{"formula": "CoY₃O₆", "sg": "Cmc2₁, #36", "case": "(010) slab, top layer 2 O, then O and 3 Y, from the bulk band edges", "xc": "hybrid DFT (HSE06)", "CBM depth below vacuum [eV]": 3.9}
{"formula": "ScBa₂O₃F", "sg": "I4mm, #107", "case": "substitutional N impurity at the O site, on the 2a site, fractional coordinates 0, 0, 0.48", "xc": "r2SCAN with HSE06 band edges", "number of unpaired spins in charge state +1": 2, "number of unpaired spins in charge state 0": 1, "number of unpaired spins in charge state -1": 0.00}
{"formula": "Cs4Mg3H10", "sg": "Cmce", "case": "interstitial Cs, in equilibrium with the phases into which the crystal would decompose", "xc": "r2SCAN with HSE06 band edges", "remark": "further charges may be stable", "ΔHf (EF = E_VBM + Eg/2) [eV]": 1.15}
{"formula": "WO₃", "sg": "P4̄2₁m, #113", "case": "(001) slab, top layer half a plane of O, then W", "xc": "DFT (r2SCAN)", "calculated electronic band gap of the surface [eV]": 1.22}